Calculated properties

## cation-ordered rock-salt Li3NbO4(100)/cubic CaS(100) junction
r2SCAN+rVV10 results
separation work: 0.57 J/m^2
shortest interatomic distance across the interface: 2.48 angstrom
interface dipole potential step ΔV: -0.35 eV